Simulation summary

compound; system; functional; tin–fluorine distance for the bond that the reaction forms [Å]; MBO of the Sn–F bond that forms in the reaction
intermediate in the gas-phase formation of GaClF₂ and SnCl₃F from GaF₃ and SnCl₄ via ligand exchange; singlet spin state, old bonds retained alongside the new; ωB97X-D3(BJ); 2.21; 0.33